NaScSTe (P2/m), Pm order with 67% unlike pairs by PET-OMAD-S (machine-learned potential) => energy relative to the R3m order with 33% unlike pairs 191.9 meV/atom